DFT results

PET-MAD-S 1.6 (machine-learned potential) predicts that a neutral Pt-on-Ge antisite (site 2 of 3) in MgY2Pt3Ge4 (P-4m2) (30-atom cell, from the pure elements) has a formation energy of 0.14 eV.
r²SCAN+D3(BJ)-ATM predicts that a neutral S vacancy defect in CuIn<sub>2</sub>S<sub>2</sub>Se<sub>2</sub> (C2) (35-atom supercell, referenced to the pure elements) (remark: doubtful: it includes the strain energy of another functional's geometry) has a formation energy of 1.30 eV.
DFT-r2SCAN predicts that neutral antisite Ga on the As sublattice (site 2 of 4) in InGa<sub>5</sub>P<sub>2</sub>As<sub>4</sub> (Cm) (36-atom supercell, referenced to the pure elements) has a formation energy of 1.98 eV.
PET-OMat-S+D3(BJ) (machine-learned potential) predicts that a neutral S self-interstitial (S_i) in ordered Rb0.5K0.5SbS2 (C2, no. 5) (32-atom supercell, referenced to the pure elements) has a formation energy of 0.54 eV.
MACE-MPA-0 (machine-learned potential) predicts that neutral O in an interstitial position in PtPd<sub>2</sub>Te<sub>6</sub> (P-3m1) (36-atom supercell, referenced to the pure elements) has a formation energy of -0.25 eV.
MACE-MPA-0 (machine-learned potential) predicts that a neutral Pd vacancy (5-fold site) in Ba2CaPd3Bi4 (P-4m2) (30-atom cell, from the pure elements) has a formation energy of 0.78 eV.
PET-OMAD-S (machine-learned potential) gives a neutral Ge vacancy defect (site 2 of 3) in Sr<sub>2</sub>Pt<sub>3</sub>AuGe<sub>4</sub> (P-4m2) (30-atom supercell, referenced to the pure elements) a formation energy of 1.56 eV.
OFR2 predicts that a neutral Cd vacancy defect (site 2 of 4) in Cd<sub>4</sub>SnS<sub>3</sub>Te<sub>2</sub> (Cm) (30-atom supercell, referenced to the pure elements) (remark: doubtful: it includes the strain energy of another functional's geometry) has a formation energy of 1.03 eV.
SevenNet-l3i5 (machine-learned potential) gives a neutral Ag-on-Pd antisite (next to 6 Ag, 4 Pd and 2 Sn) in Pd6Ag5Sn (P2/m) (24-atom cell, from the pure elements) a formation energy of 0.50 eV.
r²SCAN+rVV10 gives neutral C in an interstitial position in Mn<sub>2</sub>Fe<sub>3</sub>Ga<sub>3</sub> (Pmmm) (32-atom supercell, referenced to the pure elements) a formation energy of 0.50 eV.
DFT-HSE06 predicts that a neutral Na vacancy defect (5-fold site) in Na<sub>2</sub>In<sub>2</sub>SiS<sub>6</sub> (Cc) (44-atom supercell, referenced to the pure elements) has a formation energy of 3.99 eV.
DFT-PBEsol gives a neutral P vacancy defect in YCuP (P6<sub>3</sub>/mmc) (24-atom supercell, referenced to the pure elements) a formation energy of 4.24 eV.